Computed values

Formula & Symmetry & Case & Theory & Computed min. direct gap [eV] & expt. \\
\hline
Na$_2$TlPO$_4$ & I$\bar{4}$2m & - & HSE06 & 4.772 & - \\
ordered Cd$_{0.125}$Hg$_{0.375}$Mg$_{0.5}$S$_{0.25}$Se$_{0.75}$ & Cm & -2% uniaxial deformation along [010] & PBEsol & 0.215 & - \\
Tl2SnF2Cl4 & C2/m & +1% biaxial strain in the (001) plane & TM & 3.541 & - \\
copper gallium diselenide (CuGaSe$_2$) & P4$_2$/m & - & r2SCAN & 2.395 & CuGaSe2 (chalcopyrite, I-42d): band gap 1.68 eV (300 K) \\